First-principles data

tetragonal KMg$_{4}$Sb$_{3}$ [P4/mmm], neutral antimony-on-magnesium antisite (Sb$_{Mg}$), 32-atom simulation cell / HSE / calculated energy gap between occupied and unoccupied states: 0.000 eV